1. Zn2BiSbO6 (R-3): r2SCAN+D3(BJ) calculated widest gap near the Fermi level 2.724 eV, calculated gap between filled and empty levels 2.724 eV
2. TaW2Mo2 (R-3m): PET-OMat-S (machine-learned potential) (remark: without LO-TO splitting) highest zone-center phonon frequency 224 cm-1
3. WPd4 (I4/m), (001) surface, 7.6 Å film: LDA (remark: doubtful: it includes the strain energy of another functional's geometry) surface energy 2.6 J/m2
4. RuMn3S6 (R-3), substitutional zinc on the manganese site (Zn_Mn) (site 1 of 2), 1 in 9: PBEsol (remark: not the ground state) substitution energy 1.2 eV
5. HfIrAl5 (P4/mmm), neutral antisite iridium on the aluminum sublattice (Ir_Al) (11-fold site), 56-atom cell, from the pure elements: PBEsol formation energy -0.2 eV
6. ordered Sn0.5Ge0.5Bi2Te4 (P2/m), two-dimensional structure, 2 layers: HSE06 electron affinity 4.2 eV
7. Ag2WSe4 (I-42m), two-dimensional structure, 1 layer: optB86b-vdW ionization energy 5.2 eV
8. Fe4Rh5Cu (P4/mmm), (101) surface plane, 5.8 Å film: PBEsol density of states within about 0.2 eV of the Fermi level 1.199 states/eV per atom, spin polarisation near the Fermi level -11.54 %, largest spin moment on one atom 3.249 μB
9. LaNiAgSi2 (P4/nmm), neutral La vacancy, 30-atom cell, from the pure elements: r2SCAN+rVV10 formation energy 5.3 eV
10. Ta2SnO6 (C2/m): BEEF-vdW calculated smallest direct gap 2.903 eV
11. TaRu5 (P-62m): PBEsol density of states within about 0.2 eV of the Fermi level 1.032 states/eV per atom
12. Mo2WPt6Ni3 (Cmmm): OFR2 density of states within about 0.4 eV of the Fermi level 1.132 states/eV per atom
13. CoNiCu3Al5 (P4mm), (110) surface plane, 4.1 Å film: r2SCAN+rVV10 work function 4.8 eV
14. Sc2Pt2Ga (Immm), (100) surface plane, 6.3 Å film: r2SCAN+SOC density of states within about 0.2 eV of the Fermi level 0.738 states/eV per atom
15. Si7C4Ge3 (R3): GFN1-xTB (tight binding) shear modulus (Hill average) 76.14 GPa, Young's modulus (Hill average) 191.0 GPa, elastic constant C11 243.6 GPa, elastic constant C12 80.32 GPa
16. BaGeP2 (I-42d), (110) surface, 5.1 Å film: HISS electron affinity 2.7 eV
17. RhAsS (P213), (001) surface plane, 11.5 Å film: PBEsol electron affinity 4.8 eV
18. HfTa4Si3 (I4/mcm), (101) surface plane, 6.8 Å film: HISS work function 4.0 eV
19. K2NaInAs2 (C2/c), neutral sodium self-interstitial (Na_i), 24-atom cell: r2SCAN calculated widest gap near the Fermi level 0.959 eV, calculated gap between filled and empty levels 0.000 eV
20. ZrNi2Al5 (I4/mmm), substitutional hafnium on the zirconium site (Hf_Zr), 1 in 5: PBEsol density of states within about 0.4 eV of the Fermi level 0.313 states/eV per atom
21. MnFeSi2 (Fm-3m): LDA density of states within about 0.4 eV of the Fermi level 0.746 states/eV per atom
22. InAlBSb3 (Cm), (010) surface plane, 6.2 Å film: LDA ionization energy 5.0 eV
23. ordered Ta1.5Nb1.5Pt (R32): r2SCAN density of states within about 0.2 eV of the Fermi level 1.096 states/eV per atom
24. Hf2Zr3N4 (P-3m1), neutral Zr vacancy (3-fold site), 36-atom cell: r2SCAN density of states within about 0.4 eV of the Fermi level 0.415 states/eV per atom
25. CrFe4Ir4 (I4/mmm): mBEEF density of states within about 0.4 eV of the Fermi level 1.048 states/eV per atom, spin polarisation near the Fermi level -5.17 %, largest spin moment on one atom 3.000 μB
26. BaCaCuO3 (P-1), substitutional potassium on the barium site (K_Ba), 1 in 6: r2SCAN lattice constant a 3.884 Å, lattice constant b 6.734 Å, lattice constant c 7.173 Å, mean distance from the doped site to its 7 nearest neighbours 2.778 Å, change in volume per atom -1.020 %
27. Y4N2STe2 (C2/m), neutral H interstitial, 27-atom cell: HSE06 (remark: doubtful) net spin moment of the cell 0.000 μB, largest spin moment on one atom 0.000 μB
28. beta-FeSi2, substitutional lithium on the silicon site (Li_Si) (site 1 of 2), 1 in 16: r2SCAN (remark: doubtful: the moment doesn't fit the electron count, so bands are partly filled on this k-mesh) net spin moment of the cell 2.852 μB, largest spin moment on one atom 1.560 μB
29. La3ScSn12 (P4/mmm), neutral missing lanthanum atom (v_La) (site 1 of 2), 32-atom cell, from the pure elements: AM05 (remark: doubtful: it includes the strain energy of another functional's geometry) formation energy 3.1 eV
30. Ag2CrO2 (P-3m1), (10-10) surface plane, 5.0 Å film: r2SCAN net magnetic moment 0.5 μB/atom
31. ordered Hf3.5Ti0.5MoIr3 (C2): MACE-MPA-0 (machine-learned potential) formation energy -0.8 eV/atom
32. KCaCl3 (Cmcm), substitutional strontium on the calcium site (Sr_Ca), 1 in 6: r2SCAN lattice constant a 4.090 Å, lattice constant b 13.50 Å, lattice constant c 10.20 Å, mean distance from the doped site to its 6 nearest neighbours 2.866 Å, change in volume per atom 1.883 %